Calculated properties

Si-Si bond cleavage in Si(SiH<sub>3</sub>)<sub>2</sub>(OH)-SiH<sub>3</sub> (a cluster model of silicon) by HF in aqueous solution, extra explicit waters: 6, etchant: 1 M, mechanism: associative by ωB97M-V/SMD//B3LYP-D4 (remark: this method missed its lab check) => Gibbs free energy barrier at 25 °C (largest rise from the reactants or any preceding minimum) 93.4 kJ mol⁻¹, log₁₀(k<sub>TST</sub>/s⁻¹) per bond (25 °C, [etchant] = 1 M) -3.6, log10 k<sub>Eyring</sub> (second order, per bond, k in L mol⁻¹ s⁻¹, dilute limit, 25 °C) -3.6
F⁻-assisted reaction Si(OSiH<sub>3</sub>)(OH)<sub>2</sub>-OSiH<sub>3</sub> + H2O (aq, Si-O cleavage, SiO<sub>2</sub> cluster model), 3 additional explicit waters, etchant concentration 1 mol/L, associative mechanism, alternative to the lowest-energy path located by ωB97M-V/C-PCM//B3LYP-D4 (remark: this method missed its lab check) => Gibbs free energy barrier at 25 °C (largest rise from the reactants or any preceding minimum) 68.7 kJ mol⁻¹
the aqueous cleavage of the B-O bond of B(OH)2-OSi(OH)3 (a cluster model of borosilicate glass) by H3PO4, 3 further explicit waters, etchant at 1 mol/L, an alternative to the lowest path found, associative path by r2SCAN-D4/SMD//B3LYP-D4 (remark: this method missed its lab check) => Gibbs free energy barrier at 25 °C (largest rise from the reactants or any preceding minimum) 43.8 kJ mol⁻¹
Si–O bond cleavage in Si(OCH<sub>2</sub>CH<sub>3</sub>)<sub>3</sub>-OCH<sub>2</sub>CH<sub>3</sub> via acid hydrolysis with H<sub>3</sub>O⁺ in water, 3 additional explicit waters, etchant concentration 1 mol/L, associative mechanism, alternative to the lowest-energy path located by LC-ωPBE-D3(BJ)/SMD//B3LYP-D4 (remark: this method missed its lab check; probably too high, as the hydronium must stay beside the bond) => Gibbs free energy barrier at 25 °C (largest rise from the reactants or any preceding minimum) 86.4 kJ mol⁻¹
OH⁻-induced splitting of Ga(OH)<sub>2</sub>(H<sub>2</sub>O)-PH<sub>2</sub> (GaP model cluster) at its Ga–P bond under aqueous conditions, 1 further explicit water, etchant at 1 mol/L, an alternative to the lowest path found, hydrolysis by DLPNO-CCSD(T)/CBS//B3LYP-D4 plus ωB97M-V/SMD solvation (remark: this method missed its lab check; the metal has fewer neighbors than in many solids, so may react far more easily than its film; the metal may hold too few waters; with so few waters the separated reactants lie too high, so the etchant seems too reactive; ωB97M-V's barriers on metals are below measured ones) => Gibbs free energy barrier at 25 °C (largest rise from the reactants or any preceding minimum) 115.6 kJ mol⁻¹
aqueous cleavage of the Si-O bond of Si(C(CH3)3)(OH)2-OSiH3 (a cluster model of a low-k film or a silane's monolayer) by F⁻, extra explicit waters: 3, etchant: 1 M, mechanism: associative by LC-ωPBE-D3(BJ)/SMD//B3LYP-D4 (remark: this method missed its lab check) => Gibbs free energy barrier at 25 °C (largest rise from the reactants or any preceding minimum) 96.8 kJ mol⁻¹, log₁₀(k<sub>TST</sub>/s⁻¹) per bond (25 °C, [etchant] = 1 M) -4.2
aqueous cleavage of the Zn-O bond of Zn(OH)(H2O)2-OSn(OH)3 (a cluster model of an oxide of In, Ga, Zn or Sn, such as IGZO or ITO) by H2O2 (keeping its O-O bond), 3 additional explicit water molecules, 1 M etchant, pathway in which the metal first binds the incoming group by PBE0-D3(BJ)/SMD//B3LYP-D4 (remark: this method missed its lab check; the metal has fewer neighbors than in many solids, so may react far more easily than its film; the metal may hold too few waters; ωB97M-V's barriers on metals are below measured ones; forms with a further bridge, which can be much lower, were left out) => Gibbs free energy barrier at 25 °C (largest rise from the reactants or any preceding minimum) 31.6 kJ mol⁻¹, log₁₀(k<sub>TST</sub>/s⁻¹) per bond (25 °C, [etchant] = 1 M) 7.3
borosilicate glass Si-O scission by HF<sub>2</sub>⁻ (aqueous, cluster model SiF<sub>3</sub>-OB(OH)<sub>2</sub>), 3 extra explicit H2O, [etchant] = 1 M, second alternative to the lowest path found, associative by ωB97M-V/SMD//B3LYP-D4 (remark: this method missed its lab check; rough, as a constrained structure stands in for a saddle) => Gibbs free energy barrier at 25 °C (largest rise from the reactants or any preceding minimum) 19.5 kJ mol⁻¹
aqueous oxidation of the Si-C bond of Si(OSiH3)3-CH3 (a cluster model of a low-k organosilicate) by peracetic acid, 3 extra explicit H2O, [etchant] = 1 M, multistep oxidation pathway by ωB97M-V/SMD//B3LYP-D4 (remark: this method missed its lab check; probably too high, as this functional overestimates saddles with a long O-O bond) => Gibbs free energy barrier at 25 °C (largest rise from the reactants or any preceding minimum) 169.8 kJ mol⁻¹, log₁₀(k<sub>TST</sub>/s⁻¹) per bond (25 °C, [etchant] = 1 M) -17.0, log10 k<sub>Eyring</sub> (second order, per bond, k in L mol⁻¹ s⁻¹, dilute limit, 25 °C) -17.0
oxidation of the Si–Si bond in the silicon cluster model SiH<sub>2</sub>F-SiH<sub>3</sub> by HO<sub>2</sub>⁻ in aqueous solution, 3 extra explicit H2O, [etchant] = 1 M, multistep oxidation pathway by ωB97M-V/C-PCM//B3LYP-D4 (remark: this method missed its lab check) => Gibbs free energy barrier at 25 °C (largest rise from the reactants or any preceding minimum) 33.6 kJ mol⁻¹, log₁₀(k<sub>TST</sub>/s⁻¹) per bond (25 °C, [etchant] = 1 M) 6.9
Si–N bond-breaking reaction of Si(NHSiH<sub>3</sub>)<sub>2</sub>F-NHSiH<sub>3</sub> (a cluster representing silicon nitride) with HF and HCl in water, associative mechanism, not the lowest pathway located, 3 additional explicit waters, preformed etchant complex at 1 mol/L by ωB97M-V/C-PCM//B3LYP-D4 (remark: this method missed its lab check; ωB97M-V's Si-N barriers are far below those from measured etch rates) => Gibbs free energy barrier at 25 °C (largest rise from the reactants or any preceding minimum) 42.7 kJ mol⁻¹
aqueous cleavage of the Ge-O bond of Ge(OH)3-OSiH3 (a cluster model of SiGe's oxide) by acetic acid, extra explicit waters: 3, etchant: 1 M, mechanism: associative by LC-ωPBE-D3(BJ)/SMD//B3LYP-D4 (remark: this method missed its lab check) => Gibbs free energy barrier at 25 °C (largest rise from the reactants or any preceding minimum) 55.6 kJ mol⁻¹, log₁₀(k<sub>TST</sub>/s⁻¹) per bond (25 °C, [etchant] = 1 M) 3.1